First-principles data

Crystal, Symmetry, Case, Method, Remark, Result
MgZnMo2O8, P2, -, AM05, doubtful: the differences between the cells may be largely numerical noise or rounding, hole mass (harmonic mean over directions) 2.251 m_e
LuSiO, R-3m, shear strain of +2.25% between the [11-20] and [1-100] directions, DFT-PBEsol, -, hole mass (harmonic mean over directions) 0.543 m_e; energy relative to the unstrained cell 1.667 meV/atom; shear stress 1.492 GPa
CH4As2Te, P21/c, -, r²SCAN-L, -, hole mass (harmonic mean over directions) 5.556 m_e
cadmium metasilicate, Pmma, -, r²SCAN+rVV10, doubtful, hole mass (harmonic mean over directions) 2.739 m_e
KF5, I4_1/amd, -, HLE17, doubtful, hole mass (harmonic mean over directions) 0.592 m_e
RbPbBr3, Pnma, on the lattice of CsPbBr3, DFT (r2SCAN), -, hole mass (harmonic mean over directions) 1.884 m_e
C8H12O4, P-1, -, HSE06+D3, doubtful, hole mass (harmonic mean over directions) 2.341 m_e
InAl3As2P2, Pm, cell parameters taken from GaAl3As2P2, DFT (r2SCAN), doubtful, hole mass (harmonic mean over directions) 0.306 m_e
LiAgF2, Pmma, -, DFT (r2SCAN), doubtful, hole mass (harmonic mean over directions) 1.808 m_e
Bi3Se3O2, I4/mmm, -, r²SCAN+D3(BJ), -, hole mass (harmonic mean over directions) 0.789 m_e
uranium trioxide, P6/mmm, -, DFT-PBEsol, -, hole mass (harmonic mean over directions) 0.807 m_e; shear modulus (Hill average) 39.59 GPa; Young's modulus (Hill average) 112.0 GPa; elastic constant C11 318.1 GPa; elastic constant C12 308.7 GPa
CdZn3Se3Te, Imm2, -, GAM, -, hole mass (harmonic mean over directions) 0.203 m_e; energy relative to the R3m order 2.532 meV/atom
YSc3O6, R-3, -, LAK, doubtful, hole mass (harmonic mean over directions) 1.784 m_e
Ga2ScB3N6, P-62m, -, SOGGA, doubtful, hole mass (harmonic mean over directions) 1.040 m_e
AcCuF6, R-3m, -, TASK, not the ground state; doubtful, hole mass (harmonic mean over directions) 1.651 m_e
GeSi2O6, C222, "(001)-plane biaxial strain: +1.6%, cell clamped out of plane", DFT (r2SCAN), doubtful, hole mass (harmonic mean over directions) 2.855 m_e
rhombohedral bismuth ferrite, R3c, shear strain of +5.4% between the [0001] and [11-20] directions, DFT-PBEsol, doubtful: two programs disagree under PBEsol, hole mass (harmonic mean over directions) 2.611 m_e
InSnO3, P-31m, -, vdW-DF3-opt1, -, hole mass (harmonic mean over directions) 0.792 m_e
CdZn4Se3Te2, Cm, biaxially strained by +0.8% in the (001) plane, DFT (LDA), doubtful, hole mass (harmonic mean over directions) 0.150 m_e
CaGe4O9, C2, biaxially strained by +0.5% in the (010) plane, DFT (r2SCAN), doubtful, hole mass (harmonic mean over directions) 5.657 m_e
TiSiC2, P-4m2, -, DFT-PBEsol, -, hole mass (harmonic mean over directions) 1.182 m_e
CsInTlBi, R3m, on the lattice of CsLiTlBi, DFT (LDA), doubtful: the gap is so narrow that the bands may be inverted, hole mass (harmonic mean over directions) 0.259 m_e
PbSbAsO6, P312, -, DFT (r2SCAN), -, hole mass (harmonic mean over directions) 0.643 m_e; shear modulus (Hill average) 53.62 GPa; Young's modulus (Hill average) 139.8 GPa; elastic constant C11 262.9 GPa; elastic constant C12 123.2 GPa
PbGe2Br6, C2/m, -, vdW-DF-cx, "doubtful: the cells may differ in a second way, such as a distortion that only some of them made, so their differences needn't come from the stated change", hole mass (harmonic mean over directions) 4.553 m_e